DFT results

Within DFT-r2SCAN, Pd5Cu (Cmmm) (+0.75% biaxial strain in the (001) plane) is found to have a volume of 15 Å³/atom.
Within DFT-HSE06, Na2BiFeO4 (P2/m) (using the Na2TlFeO4 cell parameters) is found to have a largest spin moment on one atom of 4.145 μB.